r2SCAN+rVV10 gives RbBa2PCl2 (P-3m1) a compression modulus of 27 GPa.
r2SCAN+U+rVV10 gives LiV2SbOF14 (Cc) a compression modulus of 20 GPa.
r2SCAN+rVV10 gives Ba3SrTe2Se2 (Pm) a compression modulus of 37 GPa.
r²SCAN gives Os5As4S6 (P2_1/c) a compression modulus of 178 GPa.
r²SCAN predicts that NbMoBC (Cmcm) has a compression modulus of 311 GPa.
r²SCAN gives Sr3Bi2Al2O3 (R32) a compression modulus of 47 GPa.
r2SCAN+rVV10 gives Li2NiGe (F-43m) a compression modulus of 85 GPa.
r²SCAN gives WCo2Zn (Fm-3m) a compression modulus of 238 GPa.
r2SCAN+rVV10 gives Mg3W2Mo2N8H2 (P-3m1) a compression modulus of 169 GPa.
r²SCAN gives YOsB2 (Pnma) a compression modulus of 215 GPa.
r2SCAN+D4 gives BiCu2SbS4 (Pm) a compression modulus of 76 GPa.
r²SCAN gives spinel zinc rhodium oxide a compression modulus of 199 GPa.
r²SCAN gives Cs2BaCaH6 (Fm-3m) a compression modulus of 20 GPa.
r²SCAN predicts that SrSc4Ru4 (P4/nmm) has a compression modulus of 64 GPa.
r²SCAN gives DyCo2Ga (Pmma) a compression modulus of 100 GPa.
r²SCAN predicts that K2MnPt9Si5 (C2) has a compression modulus of 116 GPa.